Compound & Symmetry & Case & Theory & Remark & Result \\
\hline
the reaction (Cp)* + O* → cyclo[CCHCHCHCH]* + OH* on Rh(100) & - & - & r2SCAN+rVV10//rev-vdW-DF2 & not checked against measurements & reaction energy for separately adsorbed reactants and products 0.82 eV \\
4H-SiC(0001), with one OH on each top Si atom & - & band of the O-H stretch of hydrogen-bonded OH bonded to Hf and Si (the lower in wavenumber of 2 such; one mode per cell) at the reacting site after the step O-H* + Hf(NMe2)4 → O-Hf(NMe2)3* + HNMe2, 1.0 nm² cell & rev-vdW-DF2 & not checked against measurements; an idealized termination; the product may have lower forms & IR band intensity per simulation cell (electric field along the surface normal) 0.2 km/mol \\
single Ru adatom at a B step (with a triangular microfacet) of Ru(0001), with Ta in every third edge site & - & - & transition-state theory on RPBE with PBEsol's prefactor & the same calculation in r2SCAN+rVV10 missed its lab check on barriers; the added element's arrangement is assumed & Γ$_{hop}$ per path for step descent at 25 °C 0.032 s⁻¹; Γ$_{hop}$ per path for step descent at 100 °C 21 s⁻¹; Γ$_{hop}$ per path for step descent at 250 °C 33000 s⁻¹; Γ$_{hop}$ per path for step descent at 400 °C 1.9e+06 s⁻¹ \\
gaseous Rh(iPr-amd) & - & name: (N,N'-diisopropylacetamidinato)rhodium & G0W0@ωB97X-D3(BJ)//ωB97X-D3(BJ) & not checked against measurements; a ground state's spin is unsure; spin-contaminated & binding energy of occupied level 13 counted down from the HOMO, degenerate levels counted once 12.7 eV; binding energy of occupied level 14 counted down from the HOMO, degenerate levels counted once 13.5 eV; binding energy of occupied level 15 counted down from the HOMO, degenerate levels counted once 13.6 eV; binding energy of occupied level 16 counted down from the HOMO, degenerate levels counted once 14.1 eV; binding energy of occupied level 17 counted down from the HOMO, degenerate levels counted once 14.5 eV; binding energy of occupied level 18 counted down from the HOMO, degenerate levels counted once 15.1 eV \\
cubic boron arsenide & - & migration of the Cr interstitial, path: the lowest for long-range travel, charge +1 & r2SCAN meta-GGA & not checked against measurements & lowest principal value of the elastic dipole difference, saddle point minus orientation-averaged ground state (positive = expansive) -3.2 eV; intermediate principal value of the saddle-point elastic dipole tensor relative to the orientation-averaged ground state (positive = expansive) 8.2 eV; largest eigenvalue of ΔP$_{ij}$ = P$_{ij}$(saddle) − ⟨P$_{ij}$(ground state)⟩ averaged over orientations (positive for lattice expansion) 8.2 eV \\
amorphous ternary oxide containing indium and zinc in a mole ratio of 1 to 5 & - & Zn atom (bonded to 4 O; 3.08 Å from the defect) at an O vacancy holding one H (charge -1; as H on metal; the missing O was bonded to 1 In and 3 Zn; nearest metals Zn at 1.6 Å, Zn at 1.9 Å, In at 2.1 Å, Zn at 2.5 Å and Zn at 3.1 Å) & r2SCAN meta-GGA & such values missed their lab check; a learned potential made the glass; it may ionize in a larger cell; metals trap two of the electrons, and in HSE06 such forms are almost never as stable as charge +1 & ⁶⁷Zn quadrupolar coupling constant C_Q 19.4 MHz; asymmetry η$_Q$ of the quadrupole coupling tensor 0.57 \\
O-substituted N dangling bond with two Si back-bonds near the Si$_3$N$_4$/polar GaN interfaces & - & 2.5 Å into the amorphous Si3N4 from interface 2, the N face, (000-1), of GaN against Si3N4 & TASK & one site in one model; one charge is only metastable; the same calculation in HSE06 missed its lab check & -1/-2 CTL relative to the GaN VBM 3.61 eV \\
6-cation-layer rutile (P42/mnm) GeO$_2$(100) slab in vacuum & - & 2×2 cell, with 3 H2O taken up on each face per 51 Å² cell & r2SCAN+rVV10 & this method missed its lab check & specific surface energy (mean of both faces, relative to the crystal and free H2O at 0 K) 0.22 J/m^2; E$_{ads}$ per H$_2$O on the clean slab (negative if exothermic) -1.318 eV \\
beta-gallium oxide & - & substitutional Mo impurity at the Ga site, tetrahedral Ga site, charge +1, 2 unpaired electrons, no free-carrier scattering, 1e20 defects/cm³ & HSE06 (partly with r2SCAN force constants) + T-matrix and Boltzmann transport & the same calculation in r2SCAN missed its lab check on dopants that give free carriers; the defect's scattering is probably a little low; leaves out scattering by the defect's spin or reorientation; the longest shear waves are probably too slow & average phonon-defect relaxation rate 1/τ at 1 THz, force-constant change only 1.6 ns⁻¹ \\
clean monoclinic HfO$_2$($\bar{1}$11) & - & ordered monolayer of the carboxylic acid C8H8O2 (R-COOH → RCOO* + H*, R = benzyl, H* on a surface anion), 4.58 molecules per nm², 2 per cell & rev-vdW-DF2 & not checked against measurements & SAM formation energy per molecule vs the unfunctionalized surface and gas-phase precursor (negative if exothermic) -2.31 eV; area-normalised energy of reaction between the uncoated substrate and the vapour (negative when exothermic) -10.6 eV/nm² \\
(10$\bar{1}$0) LaCl$_3$ surface & - & reaction La(dmae)2* + Cl* → La vacancy + LaCl(dmae)2(g) (dmae = 2-dimethylaminoethoxide) at a top La atom (originally bonded to 8 Cl), 1.96 nm² cell & RPBE//r2SCAN+rVV10 & not checked against measurements & etch product desorption energy 1.47 eV \\
clean m-ZrO$_2$($\bar{1}$11) & - & F atom (in F3S; bonded to S, and to Zr of the surface; F-S 1.81 Å, F-surface Zr 2.29 Å) of reacted SF4 (split into F3S (on O and Zr) and F (on Zr)), coverage 0.75 per nm² & HSE06 ΔSCF on r2SCAN+rVV10 geometries & not checked against measurements; other products may be lower & F 1s core-electron binding-energy shift relative to molecular SF$_4$ in the gas phase, F bound to S, mean over 4 atoms -3.06 eV \\
amorphous ternary oxide containing gallium and zinc in a mole ratio of 1 to 5 & - & O atom (bonded to 4 Zn; 3.26 Å from the defect) at an O vacancy holding one H (charge +1; as H on metal; the missing O was bonded to 5 Zn; nearest metals Zn at 1.9 Å, Zn at 2.3 Å, Zn at 2.3 Å, Zn at 2.4 Å and Zn at 2.7 Å) & r2SCAN meta-GGA & not checked against measurements; a learned potential made the glass; without the cell's charged background, about 0.2 eV higher per unit of positive charge; with the core hole its sign may differ & O 1s XPS binding energy shift (initial-state approximation) referenced to the mean of all O sites in the defect-free film 0.03 eV; initial-state O 1s core-level binding energy shift relative to the same atom in the defect-free structure -0.07 eV \\
amorphous In-Ga-Zn-O (In:Ga:Zn = 1:4:1) & - & Ga atom (bonded to 4 O at 1.83 to 1.89 Å) (the higher in coupling of 2 such), defect-free, quenched sample 4 & HSE06 on r2SCAN geometries & such values missed their lab check; a learned potential made the glass & C_Q(⁷¹Ga) 16.3 MHz \\
zircon-type hafnium silicate & - & substitutional Ge impurity at the Hf site, charge +1, spin 1/2, about C1 symmetry, nucleus: O with 1 Si at 1.57 Å and 1 Hf at 2.08 Å, 2.56 Å from the atom with the most spin & PBEsol on HSE06 geometries & - & ¹⁷O A$_{iso}$ -8.75 MHz; anisotropic ¹⁷O hyperfine coupling constant b (A∥ = a + 2b) -18.1 MHz; site spin magnetisation (Voronoi-cell integration) 0.115 electrons \\
In3AlAs4 & P-43m & Ir on Al's site, an ordered alloy & r2SCAN+rVV10 with HSE06 band edges & such peaks were too low in GaN & peak photon energy emitted if hole capture by the 0 charge state is radiative 0.56 eV \\
H interstitial near the amorphous ZrO$_2$/amorphous Al$_2$O$_3$ interface & - & 4.7 Å into the amorphous Al2O3 from interface 2, bonded to 1 O at charge +1, bonded to 2 Al at charge -1 & HISS & one site in one model; shallow levels aren't counted; its depth differs with its charge & stable defect charge at E$_F$ − E$_V$ = 0, with E$_V$ that of a-ZrO$_2$ 1 e; charge state of lowest formation energy at the conduction band minimum of amorphous ZrO$_2$ -1 e \\
amorphous ternary oxide containing gallium and zinc in a mole ratio of 5 to 1 & - & O atom (bonded to 1 Ga and 2 Zn; 3.96 Å from the defect) at interstitial H (charge -1; as H on metal; nearest metals Ga at 1.5 Å, Ga at 2.4 Å, Ga at 2.6 Å, Ga at 3.0 Å and Ga at 3.1 Å) & r2SCAN meta-GGA & such values missed their lab check; a learned potential made the glass; usually not the lowest form at this charge & ¹⁷O quadrupole coupling C_Q (eQV_zz/h) 4.78 MHz; asymmetry η$_Q$ of the quadrupole coupling tensor 0.59 \\
pristine Co(0001) & - & surface Co atom (bonded to 9 Co, and to O of the adsorbate; 0.1 Å above the adsorbate-free surface's top heavy atom; one of 3 alike) beside intact adsorbed CF3COOH, coverage 1.19 per nm² & RPBE ΔSCF on r2SCAN+rVV10 geometries & its lab check passed, but had no case like this; about the mean of a spin-split line & ΔBE(Co 2p3/2) vs. the substrate peak -0.21 eV \\
clean (101)-oriented anatase-type TiO$_2$ surface & - & C atom (bonded to H and 2 C; one of 4 alike) of intact adsorbed benzotriazole, coverage 0.86 per nm² & PBEsol ΔSCF on r2SCAN+rVV10 geometries & not checked against measurements & core-level C 1s binding-energy shift (relative to C bonded to H and 2 C in gaseous benzotriazole, a mean over 4 such atoms) -0.23 eV \\
polar α-In$_2$Se$_3$-type monolayer Ga$_2$Te$_3$ carrying a H-MoTe$_2$ monolayer on top & - & 2×2 on √3×√3 cells, rotated by 30°, the polar layer strained to fit, as the polar layer's dipole switches from away from H-MoTe2 to toward it & rev-vdW-DF2 & not checked against measurements; rough, as the gap is nearly or fully closed & change in the vacuum electrostatic potential offset V$_{top}$ − V$_{bottom}$ 1.289 V; change in the valence band offset (H-MoTe2's edge minus the polar layer's) -0.558 eV; change in the conduction band offset (H-MoTe2's edge minus the polar layer's) -0.590 eV; change in the mean electrostatic potential at H-MoTe2's atoms relative to the polar layer's 0.555 V \\
clean (10$\bar{1}$0) facet of GaN & - & ordered monolayer of the phosphonic acid C2H7O3P (R-PO(OH)2 → RPO3H* + H*, R = ethyl, H* on a surface anion), 2.43 molecules per nm², 2 per cell & rev-vdW-DF2 & protons moved, so the layer isn't quite the equation's product & number of adsorbate–surface bonds averaged over the molecules 2 per molecule; bond length ⟨r(O_mol–Ga_surf)⟩ 1.86 Å \\
near-interfacial oxygen vacancy in the GeO$_2$/Ge(111) system & - & 0.6 Å into the amorphous GeO2 from interface 1, at a site bonded to 2 Ge, Fermi level at the VBM of Ge, against O2 molecules & HISS & one site in one model; not checked against measurements & defect formation energy in charge state +1 4.23 eV; defect formation energy in charge state 0 3.03 eV; defect formation energy in charge state -1 4.39 eV; defect formation energy in charge state -2 5.81 eV \\
bare rutile-phase SnO$_2$ (110) substrate & - & N atom (in C2H6N; bonded to 2 C, and to Sn of the surface) of reacted HfCp(NMe2)3 (split into C9H17HfN2 (on O) and C2H6N (on Sn)), coverage 0.78 per nm² & r2SCAN+rVV10 & other products may be lower & internuclear distance of the nitrogen-carbon bond 1.46 Å; N–Sn bond length to the surface 2.10 Å; height relative to the topmost heavy atom of the surface before adsorption 0.8 Å \\
cubic scandium oxide & - & substitutional Zr impurity at the Sc site, on the Sc site with 6 O neighbours at a mean 2.12 Å, net spin 0 μB at charge +1 and 1 μB at charge 0 & r2SCAN meta-GGA & one charge is never the lowest (negative U); such values missed their lab check & lattice relaxation energy in charge state +1, starting from the relaxed structure of charge state 0 1.21 eV; Huang–Rhys factor S for relaxation in charge state +1 from the geometry of charge state 0 27; effective vibrational energy ħΩ of the charge +1 state along the +1/0 configuration coordinate 40 meV; effective vibrational energy ħΩ of the charge 0 state along the +1/0 configuration coordinate 36 meV; full width at half maximum of the emission band at 0 K for hole capture at charge 0 0.60 eV \\
amorphous In-Ga-Zn-O (In:Ga:Zn = 2:1:2) & - & O atom (bonded to 1 In, 1 Ga and 1 Zn; 3.60 Å from the defect) at an O vacancy with one H 3.2 Å away (charge -1; as H on metal; the missing O was bonded to 1 In, 1 Ga and 2 Zn; the metals nearest to the vacant site are Ga at 1.5 Å, In at 1.9 Å, Zn at 2.2 Å, In at 3.0 Å and In at 3.6 Å) & r2SCAN meta-GGA & not checked against measurements; a learned potential made the glass; metals trap two of the electrons, and in HSE06 such forms are almost never as stable as charge +1; without the cell's charged background, about 0.2 eV higher per unit of positive charge; with the core hole its sign may differ & O 1s XPS binding energy shift (initial-state approximation) referenced to the mean of all O sites in the defect-free film -0.10 eV; initial-state O 1s core-level binding energy shift relative to the same atom in the defect-free structure -0.07 eV \\
platinum (Pt) & Fm$\bar{3}$m, cubic & He–vacancy complex, He next to 12 Pt & r2SCAN+rVV10 on rescaled r2SCAN geometries & not checked against measurements; run without spin, though r2SCAN would give the crystal moments & E$_b$ of interstitial He to the vacancy (no ZPE, E$_b$ > 0 for attraction) 3.90 eV; zero-point-corrected vacancy binding energy E$_{bind}$ of interstitial He (ZPE from r2SCAN, positive when binding is favorable) 3.92 eV \\
wurtzite aluminum nitride & - & substitutional Pt impurity at the Al site, net spin 3 μB at charge 0 and 2 μB at charge -1 & DD-r2SCAN & such values missed their lab check & vertical emission energy for radiative capture of an electron by the defect in charge state 0 2.68 eV; vertical optical transition energy for electron ionization at q = -1 3.96 eV; classical (Franck-Condon) emission energy for radiative hole capture at charge -1 2.69 eV; vertical photoionization energy for hole emission from charge state 0 3.96 eV \\
N-doped HfS$_2$ (P3̅m1), 1.04% N_S, 3.1×10²⁰ cm⁻³ & - & bulk layered crystal, periodic array of neutral dopants, at the undoped r2SCAN+rVV10 lattice, no spin-orbit coupling & TASK on r2SCAN+rVV10 geometries & not checked against measurements & calculated host E$_g$ without dopants 1.939 eV \\
amorphous ternary oxide containing gallium and zinc in a mole ratio of 2 to 1 & - & O atom (bonded to 2 Ga and 2 Zn at 1.99 to 2.13 Å), defect-free, quenched sample 4 & r2SCAN meta-GGA & such values missed their lab check; a learned potential made the glass & ¹⁷O quadrupole coupling C_Q (eQV_zz/h) 2.29 MHz; asymmetry η$_Q$ of the quadrupole coupling tensor 0.76 \\
aqueous cleavage of the Si-H bond of Si-H at a corner of a ten-atom cage cut from silicon and capped with H, as on a (111) face (a cluster model of silicon) by acid hydrolysis with H3O⁺ & - & 3 further explicit waters, etchant at 1 mol/L, direct path with no adduct & LC-ωPBE-D3(BJ)/SMD//B3LYP-D4 & this method missed its lab check; probably too high, as the hydronium must stay beside the bond & Gibbs free energy of the reactant complex relative to the separated reactants at 25 °C 29.5 kJ mol⁻¹; Gibbs energy of the activated complex minus that of the isolated reactants at 25 °C (Si–O formation and Si–H rupture with 2-fold hydrogen transfer) 192.1 kJ mol⁻¹; G(product complex) − G(separated reactants) at 25 °C 0.5 kJ mol⁻¹ \\
HfO$_2$:(Sr,Nb) in the polar Pca2₁ phase, on 6.25% and 12.5% of cation sites respectively & - & stress-free, one quasi-random Hf26Nb4Sr2O64 cell, uniform polarization reversal with the polar and spacer layers swapping roles & DFT-LDA & not checked against measurements & energy of the switched state referenced to the as-built state, dopants staying on the same sites 5.1 meV per formula unit; ferroelectric polarization P$_s$ along c, half of the total reversal 2P_s 54.1 μC/cm2 \\